{"formula": "KBiCuBr₅", "sg": "No. 15", "xc": "r2SCAN+rVV10", "band centre from the valence band top (filled shells, Cu 3d) [eV]": -0.64, "electrons per atom (filled shells, Br 4p)": 5.5, "band centre from the valence band top (filled shells, Br 4p) [eV]": -3.10}
{"formula": "BeCdSi₂As₄", "sg": "No. 82", "xc": "r2SCAN meta-GGA", "band centre from the valence band top (filled shells, As 4p) [eV]": -2.99}
{"formula": "RbCuThSe₃", "sg": "No. 63", "xc": "r2SCAN+rVV10", "band centre from the valence band top (filled shells, Th 5f) [eV]": -1.33, "electrons per atom (filled shells, Se 4p)": 4.7, "band centre from the valence band top (filled shells, Se 4p) [eV]": -2.26}
{"formula": "KPdUSe₃", "sg": "No. 63", "xc": "r2SCAN+rVV10", "band centre from the valence band top (filled shells, U 5f) [eV]": -1.00, "electrons per atom (filled shells, Se 4p)": 4.4, "band centre from the valence band top (filled shells, Se 4p) [eV]": -3.00}
{"formula": "SrGdCuTe₂S", "sg": "No. 63", "xc": "r2SCAN+rVV10", "band centre from the valence band top (filled shells, Te 5s) [eV]": -10.88, "electrons per atom (filled shells, Te 5p)": 4.8, "band centre from the valence band top (filled shells, Te 5p) [eV]": -2.40, "electrons per atom (filled shells, S 3p)": 5.0, "band centre from the valence band top (filled shells, S 3p) [eV]": -3.64}
{"formula": "Ba₂CdPaS₅", "sg": "No. 36", "xc": "r2SCAN+rVV10", "band centre from the valence band top (filled shells, Pa 5f) [eV]": -1.22, "electrons per atom (filled shells, S 3p)": 5.0, "band centre from the valence band top (filled shells, S 3p) [eV]": -3.23}
{"formula": "Tl₂Hg₂PdBr₈", "sg": "No. 12", "xc": "r2SCAN+rVV10", "band centre from the valence band top (filled shells, Pd 4d) [eV]": -1.55, "electrons per atom (filled shells, Br 4p)": 5.4, "band centre from the valence band top (filled shells, Br 4p) [eV]": -2.23}
{"formula": "RbLaCdTe₃", "sg": "No. 63", "xc": "r2SCAN+rVV10", "band centre from the valence band top (filled shells, Cd 4d) [eV]": -8.29, "electrons per atom (filled shells, Te 5s)": 1.8, "band centre from the valence band top (filled shells, Te 5s) [eV]": -10.06, "electrons per atom (filled shells, Te 5p)": 4.8, "band centre from the valence band top (filled shells, Te 5p) [eV]": -1.45}
{"formula": "BaGeP₂", "sg": "No. 15", "xc": "r2SCAN+rVV10", "band centre from the valence band top (filled shells, P 3p) [eV]": -2.11}
{"formula": "Na₂CeAg₂S₄", "sg": "No. 12", "xc": "r2SCAN meta-GGA", "band centre from the valence band top (filled shells, S 3p) [eV]": -2.21}
{"formula": "KCuPaSe₃", "sg": "No. 63", "xc": "r2SCAN+rVV10", "band centre from the valence band top (filled shells, Pa 5f) [eV]": -1.03, "electrons per atom (filled shells, Se 4p)": 4.6, "band centre from the valence band top (filled shells, Se 4p) [eV]": -3.51}
{"formula": "K3SiTe3", "sg": "C2/m", "xc": "r2SCAN+rVV10", "band centre from the valence band top (filled shells, Te 5p) [eV]": -1.36}
{"formula": "NaAcTe₂", "sg": "No. 166", "xc": "r2SCAN+rVV10", "band centre from the valence band top (filled shells, Te 5p) [eV]": -1.27}
{"formula": "K₂Mg₂InCl₇", "sg": "No. 139", "xc": "r2SCAN+rVV10", "band centre from the valence band top (filled shells, Cl 3p) [eV]": -2.09}
{"formula": "CsTlGeI₄", "sg": "No. 107", "xc": "r2SCAN+rVV10", "band centre from the valence band top (filled shells, Ge 4s) [eV]": -7.22, "electrons per atom (filled shells, Ge 4p)": 2.0, "electrons per atom (filled shells, I 5p)": 5.3, "band centre from the valence band top (filled shells, I 5p) [eV]": -2.25}
{"formula": "KSbBr₆", "sg": "No. 84", "xc": "r2SCAN+rVV10", "band centre from the valence band top (filled shells, Br 4p) [eV]": -1.30}
{"formula": "Ba2Ag3US6", "sg": "C2/m", "xc": "r2SCAN+rVV10", "band centre from the valence band top (filled shells, U 5f) [eV]": -0.93, "electrons per atom (filled shells, S 3p)": 4.9, "band centre from the valence band top (filled shells, S 3p) [eV]": -2.51}
{"formula": "RbYMgTe₃", "sg": "No. 11", "xc": "r2SCAN+rVV10", "band centre from the valence band top (filled shells, Te 5p) [eV]": -1.63}
{"formula": "Rb2CaThS4", "sg": "P2/m", "xc": "r2SCAN+rVV10", "band centre from the valence band top (filled shells, S 3p) [eV]": -1.20}
{"formula": "CsAuPuTe₃", "sg": "No. 11", "xc": "r2SCAN+rVV10", "band centre from the valence band top (filled shells, Pu 5f) [eV]": -1.31, "electrons per atom (filled shells, Te 5s)": 1.7, "band centre from the valence band top (filled shells, Te 5s) [eV]": -10.67, "electrons per atom (filled shells, Te 5p)": 4.4, "band centre from the valence band top (filled shells, Te 5p) [eV]": -2.01}
{"formula": "TlCaCdBr₅", "sg": "No. 15", "xc": "r2SCAN+rVV10", "band centre from the valence band top (filled shells, Br 4p) [eV]": -1.32}
{"formula": "CdGaPS", "sg": "No. 160", "xc": "r2SCAN meta-GGA", "band centre from the valence band top (filled shells, P 3p) [eV]": -2.38, "electrons per atom (filled shells, S 3p)": 5.1, "band centre from the valence band top (filled shells, S 3p) [eV]": -2.68}
{"formula": "ordered Bi₂Se₂.₅S₀.₅", "sg": "No. 12", "xc": "r2SCAN+rVV10", "band centre from the valence band top (filled shells, S 3p) [eV]": -3.06}
{"formula": "RbLuBeS₃", "sg": "No. 63", "xc": "r2SCAN meta-GGA", "band centre from the valence band top (filled shells, S 3p) [eV]": -1.97}